First-principles data

formula; case; method; remark; Co 2p3/2 binding energy (referenced to the Fermi level, calibrated to one measured line) [eV]
clean (0001) surface of cobalt; "surface Co atom (bonded to 9 Co, and to C of the adsorbate; 0.1 Å above the adsorbate-free surface's top heavy atom; one of 2 alike) beside the adsorbed product of the step Co(C5H5)(CO)* → Co(C5H5)* + CO* (earlier: CoCp(CO)2 dissociates at its bond to CO), adsorbed at an areal density of 1.19/nm²"; r2SCAN ΔSCF on r2SCAN+rVV10 geometries; "its lab check passed, but had no case like this; its calibration, in a metal, may not carry over; the product may have lower forms; about the mean of a spin-split line"; 778.78